First-principles data

Within PBEsol on HSE06 geometries, a defect pair of F at the O position and Lu at the Hf position in monoclinic hafnium dioxide (charge -1, spin 1/2, on the O site with 3 Hf at a mean 2.08 Å, about C1 symmetry, nucleus: Lu with 6 O at 2.14 to 2.32 Å and 1 F at 2.23 Å, part of the defect, 4.22 Å from the atom with the most spin) is found to have a net spin on the atom (in its Voronoi cell) of 0.001 electrons.
Within HISS, O interstitial near the amorphous Al₂O₃/amorphous SiO₂ interface (interface 1, depth 2.7 Å into a-Al₂O₃, CN(Al) = 1 and CN(Si) = 1 for charge 0, CN(Al) = 3 for charge -2) (remark: one site in one model; a metastable level in HSE06; the defect moves or rebonds away from this site; its depth differs with its charge; the same calculation in HSE06 missed its lab check) is found to have a transition level above valence band of amorphous Al2O3 (0/-1) of 2.67 eV.
Within r²SCAN+rVV10, the reaction Ti-O + H2S → Ti-SH + H-O of one molecule with one Ti-O bond in amorphous-phase TiO₂ (single typical site: bond length 1.94 Å, Ti under attack with 6 O neighbors, departing O with 3 Ti neighbors and angles to the bond of 113° and 134°) (remark: this method missed its lab check on reaction energies; a learned potential made the glass; other bonds change too; the search is unsure in glasses with a metal; the molecule splits at another bond first) is found to have a reaction energy (from the free gas and the empty glass, negative if favourable) of 1.63 eV.
An O atom (bonded to 1 In and 2 Ga at 1.89 to 2.11 Å) in amorphous In-Ga oxide (In:Ga = 1:1) (defect-free, quenched sample 8) was studied in DFT (r2SCAN) (remark: such values missed their lab check; a learned potential made the glass), where its quadrupole coupling C_Q of ¹⁷O equals -2.90 MHz and its field-gradient asymmetry η equals 0.67.
Within BEEF-vdW on rev-vdW-DF2 geometries, an ordered monolayer of the thiol C12H23F3S (R-SH → RS* + H*, R = 12,12,12-trifluorododecyl, H* on a surface anion) on clean alpha-Al₂O₃ (0001) (remark: this kind of calculation missed its lab check; at one density or more, protons moved, so the layer isn't quite the equation's product; at one density or more, includes a rearrangement of the surface; at one density or more, a surface atom has sunk, which raises the work function, and another form may be as low) is found to have a packing density with the lowest energy per molecule (out of 2.56, 3.41 and 3.83) of 3.83 molecules/nm².
Within rev-vdW-DF2, an ordered monolayer of the carboxylic acid C19H38O2 (R-COOH → RCOO* + ½ H2, R = octadecyl) on clean Ta-terminated θ-TaN(0001) (grafting density 3.84 molecules/nm², 2 per simulation cell) (remark: this kind of calculation missed its lab check; such changes were mostly too negative; a carboxylate has bent over, and binds through its carbon too; a packing with broken molecules is lower, so the layer may not last) is found to have a change in work function on coating of -2.34 eV.
Within r²SCAN on HSE06 geometries, a defect pair of F at the O position and N at the O position in hafnon (hafnium orthosilicate) (charge +1, spin 1/2, about Cs symmetry, nucleus: Hf with 6 O at 2.03 to 2.23 Å, 1 N at 2.28 Å and 1 F at 2.31 Å, 2.28 Å from the atom with the most spin) (remark: the isotropic part lacks core polarization) is found to have an isotropic ¹⁷⁷Hf hyperfine coupling a of -17.5 MHz and an axial ¹⁷⁷Hf hyperfine coupling b (A∥ = a + 2b) of -0.78 MHz.
Within DD-RSH-CAM, Ca at the Al position in rhombohedral lanthanum aluminum oxide [R3̄c] (remark: a charge may not be stable; this method missed its lab check on levels) is found to have an emission width at 300 K (electron capture at charge 0) of 0.83 eV.